DFT results

Compound, System, Method, Distance from Li to As (the 4 nearest As) [Å], Stretching force constant between Li and As (the 4 nearest As) [eV/Å²]
InAs (indium monoarsenide), "Li-for-In substitution, net charge -2 e", HSE, 2.51, 2.4